Compound  Space group  Case  Theory  Remark  Result
Ta$_{3}$GeO$_{8}$  I$\bar{4}$2m  -  DFT-PBEsol  doubtful  density of electronic states g(E) within roughly 0.4 eV on either side of the Fermi level 0.333 states/eV per atom
PbTe  -  sheet  DFT-HSE06  -  calculated min. direct gap 1.564 eV
ZrTiPd$_{2}$Sn$_{2}$  P$\bar{4}$m2  under an applied pressure of 4 GPa  PW91  -  calculated energy band gap 0.51 eV
K$_{4}$ScTaCl$_{12}$  R$\bar{3}$m  -  PW91  doubtful: it includes the strain energy of another functional's geometry  formation energy per atom -1.88 eV/atom
lanthanum orthotantalate (LaTaO$_{4}$)  I$\bar{4}$m2  [110] axis strained by +1%, remaining dimensions unchanged  HSE06@PBE  -  calculated energy band gap 4.14 eV
Cu$_{12}$Sn$_{3}$Sb  Pmm2  -  PET-OMat-S (machine-learned potential)  without LO-TO splitting  highest phonon wavenumber at q = 0 (without LO–TO splitting) 211 cm^-1
CdZnSSe  R3m  -  RPBE  -  volume 25.6 Å³/atom
Cd$_{3}$ZnSe$_{4}$  P3m1  -  Stillinger-Weber (force field)  -  volume 26.3 Å³/atom